First-principles data

crystal; case; method; distance from the Ni atom to its nearest neighbour, O (charge +4) [Å]; distance from the Ni atom to its nearest neighbour, O (charge +3) [Å]; distance from the Ni atom to its nearest neighbour, O (charge +2) [Å]; distance from the Ni atom to its nearest neighbour, O (charge +1) [Å]; distance from the Ni atom to its nearest neighbour, O (charge 0) [Å]
zeta-niobium pentoxide; interstitial Ni atom (Ni_i); DFT-r2SCAN; 1.83; 1.85; 1.95; 1.89; 1.80